crystal & symmetry & theory & mean atomic volume [A^3/atom] \\
\hline
β-HfMo2O8 & C2/c & PET-OMAD-S (machine-learned potential) & 12.7 \\